DFT results

| formula | space group | case | method | E$_{vac}$ − E$_{VBM}$ [eV] |
|---|---|---|---|---|
| monoclinic GaAlSe$_{3}$ | #12 | two-dimensional structure, 1 layer | PBEsol+D3(BJ) | 6.22 |
| NaCaP | F-43m | (110) surface, 9.5 Å film | r2SCAN+D3(BJ) | 3.93 |